Simulation summary

Calculations on CrF₅Sr [C2/c, no. 15] with r2SCAN+U yield a heat of formation of -3.55 eV atom⁻¹.
Calculations on hole transport in CdHg₂Te₃ [Cc, no. 9] with r2SCAN + spin-orbit coupling (remark: The undoped crystal's own electrons and holes change the coefficient by 10 μV/K or more up to 10¹⁹ per cm³ at 300 K, up to 10¹⁹ at 600 K and up to 10²⁰ at 900 K, and the second set's often at heavier doping and lower temperature too. Those values, of which some even have their sign reversed, hang on the gap, and on giving electrons and holes the same relaxation time. r2SCAN can close a real gap. HSE06 gives these bands a gap of 0.18 eV) yield a thermoelectric power at 900 K and a carrier density of 1e+18 cm⁻³ of -51 uV/K, a thermoelectric power at 900 K and a carrier density of 1e+19 cm⁻³ of 19 uV/K, a thermoelectric power at 900 K and a carrier density of 1e+20 cm⁻³ of 187 uV/K and a thermoelectric power at 900 K and a carrier density of 1e+21 cm⁻³ of 76 uV/K.
With r2SCAN + spin-orbit coupling, we obtain for negative charge carriers (e⁻) in monoclinic Bi₂O₃ a maximum S²σ/τ at 300 K of 13 ×10¹⁰ W/(m K² s), a maximum S²σ/τ at 600 K of 27 ×10¹⁰ W/(m K² s) and a maximum S²σ/τ at 900 K of 34 ×10¹⁰ W/(m K² s).
With HSE06 + spin-orbit coupling, we obtain for hole transport in BGa₇N₈ [Cm, no. 8] a maximum S²σ/τ at 300 K of 12 ×10¹⁰ W/(m K² s), a maximum S²σ/τ at 600 K of 38 ×10¹⁰ W/(m K² s) and a maximum S²σ/τ at 900 K of 64 ×10¹⁰ W/(m K² s).
Calculations on CdS [P4₂/mnm, no. 136] with r2SCAN+rVV10 yield a specific heat capacity at constant volume cV (T = 298 K) of 0.320 J g⁻¹ K⁻¹.
Calculations on LaInO3 [P63cm] with HSE06 hybrid DFT yield an electronic contribution to the dielectric constant of 3.91, a real part of the refractive index of 1.98, a birefringence of 0.005, a normal-incidence reflectance below the band gap of 0.108 and an electronic polarizability of 9.21 Å³ per formula unit.
Calculations on thiospinel CuRh₂S₄ with r2SCAN meta-GGA yield a max. phonon frequency of 392 1/cm, a DOS-weighted average phonon frequency ωav of 235 1/cm, a Debye temperature from the mean phonon frequency of 451 K, a largest phonon band gap of 46 1/cm, an E_ZPE of 43.7 meV per atom and a specific heat capacity at constant volume cV (T = 298 K) of 0.390 J g⁻¹ K⁻¹.
With r2SCAN+rVV10 and r2SCAN, we obtain for MgTe₂Zn [P3m1, no. 156] (remark: signs depend on the cell's orientation) a piezoelectric stress coefficient e15 of -0.08 C/m2, a piezoelectric stress coefficient e22 of 0.15 C/m2, a piezoelectric stress coefficient e31 of -0.07 C/m2 and a piezoelectric stress coefficient e33 of 0.06 C/m2.
Calculations on AgScSe₂ [P3̄m1, no. 164] with r2SCAN meta-GGA yield a one-dimensional rms displacement of Ag atoms at 0 K of 0.056 angstrom, a one-dimensional rms displacement of Sc atoms at 0 K of 0.049 angstrom and a one-dimensional rms displacement of Se atoms at 0 K of 0.043 angstrom.
With HSE06 + spin-orbit coupling, we obtain for negative charge carriers (e⁻) in BeCsO₄P [Pnma, no. 62] a thermoelectric power at 600 K and a carrier density of 1e+18 cm⁻³ of -486 uV/K, a thermoelectric power at 600 K and a carrier density of 1e+19 cm⁻³ of -291 uV/K and a thermoelectric power at 600 K and a carrier density of 1e+20 cm⁻³ of -120 uV/K.
With r2SCAN+rVV10, we obtain for Sr2ZnAs2 [Ibam] (at 300 K) a frequency below which phonons contribute 50% of κL in 100 nm grains of 55 1/cm and a frequency below which phonons contribute 90% of κL in 100 nm grains of 133 1/cm.
With r2SCAN meta-GGA, we obtain for FO₃SeTm [P2₁/c, no. 14] (300 K) a lattice thermal conductivity along the a axis of 3.5 W/m-K, a lattice contribution to the b-axis thermal conductivity of 2.5 W/m-K and a κL along c of 2.6 W/m-K.
With r2SCAN and r2SCAN+rVV10, we obtain for C2H3InO5 [I-42d] (remark: signs depend on the cell's orientation) a r41^ion of 0.28 pm/V and a r63^ion of 0.20 pm/V.
Calculations on rock-salt SrTe [Fm3̄m, no. 225] with r2SCAN and r2SCAN+rVV10 yield a highest polar LO phonon frequency of 167 1/cm.
With r2SCAN + spin-orbit coupling, we obtain for negative charge carriers (e⁻) in Ba₂O₅Sc₂ [Pbam, no. 55] a thermoelectric power at 900 K and a carrier density of 1e+18 cm⁻³ of -678 uV/K, a thermoelectric power at 900 K and a carrier density of 1e+19 cm⁻³ of -480 uV/K, a thermoelectric power at 900 K and a carrier density of 1e+20 cm⁻³ of -286 uV/K and a thermoelectric power at 900 K and a carrier density of 1e+21 cm⁻³ of -113 uV/K.
Calculations on kukharenkoite-(Ce) (Ba₂C₃CeFO₉) with r2SCAN+U yield a root-mean-square displacement of carbon atoms along a at 298 K of 0.087 angstrom, a square root of the b-axis mean-square displacement of C at 298 K of 0.083 angstrom, a square root of the c-axis mean-square displacement (MSD) of C at 298 K of 0.090 angstrom, a root-mean-square displacement of oxygen atoms along a at 298 K of 0.108 angstrom, a square root of the b-axis mean-square displacement of O at 298 K of 0.101 angstrom and a square root of the c-axis mean-square displacement (MSD) of O at 298 K of 0.116 angstrom.
With r2SCAN meta-GGA, we obtain for O₂RbYb [R3̄m, no. 166] (300 K) an upper cut-off frequency enclosing 50% of the integrated spectral thermal conductivity κ(ω) of 85 1/cm and an upper cut-off frequency enclosing 90% of the integrated spectral thermal conductivity κ(ω) of 148 1/cm.
Calculations on yavapaiite (FeKO₈S₂) with r2SCAN+U yield a calculated minimum direct band gap of 2.55 eV.
With PBEsol + spin-orbit coupling, we obtain for Cu3SbSe4 [I-42m] a resistivity temperature coefficient α at 300 K of 0.35 % per K, a 77 K resistivity of 12 uOhm cm, a 300 K current-weighted mean free path of conduction electrons of 7.0 nm, a Drude relaxation time at 300 K of 16 fs, an electronic thermal conductivity κe at 300 K estimated using the Wiedemann-Franz law of 12 W/m-K and a Drude plasma energy of 2.2 eV.
With r2SCAN+U, we obtain for B₂Ba₂O₆V [C2/m, no. 12] a vibrational Helmholtz free energy at 50 K of 83 meV per atom, a vibrational Helmholtz free energy at 100 K of 81 meV per atom, a vibrational Helmholtz free energy at 200 K of 71 meV per atom, a vibrational Helmholtz free energy at 298 K of 54 meV per atom, a vibrational Helmholtz free energy at 600 K of -33 meV per atom and a vibrational Helmholtz free energy at 1000 K of -199 meV per atom.
With r2SCAN + spin-orbit coupling, we obtain for holes in Ca2ZnSi2O7 [P-421m] a thermoelectric power at 300 K and a carrier density of 1e+18 cm⁻³ of 664 uV/K, a thermoelectric power at 300 K and a carrier density of 1e+19 cm⁻³ of 466 uV/K, a thermoelectric power at 300 K and a carrier density of 1e+20 cm⁻³ of 271 uV/K and a thermoelectric power at 300 K and a carrier density of 1e+21 cm⁻³ of 103 uV/K.
With r2SCAN + spin-orbit coupling, we obtain for Ag₂BeSiTe₄ [I4̄, no. 82] a σaa/τ at zero doping and T = 600 K of 8.7e-05 ×10¹⁸ per Ω m s, a σaa/τ at zero doping and T = 900 K of 0.0064 ×10¹⁸ per Ω m s, a conductivity-to-relaxation-time ratio (undoped, c direction, 600 K) of 8.2e-05 ×10¹⁸ per Ω m s and a conductivity-to-relaxation-time ratio (undoped, c direction, 900 K) of 0.0055 ×10¹⁸ per Ω m s.
Calculations on cubic Laves phase Al₂Sc with r2SCAN meta-GGA yield a Drude plasma energy of 4.2 eV, a root mean square electron velocity on the Fermi surface of 0.46 ×10⁶ m/s, a logarithmic moment ωln of the Eliashberg function of 26 meV, a coupling-weighted RMS phonon energy of 29 meV, an EPC constant λ × second moment of the phonon energy ⟨ω²⟩ of 210 meV² and a phonon energy at 50% of the integrated e-ph coupling strength λ of 26 meV.
Calculations on Rb2PdC2 [P-3m1] with r2SCAN + spin-orbit coupling yield a thermopower S (undoped, T = 900 K) of -129 uV/K.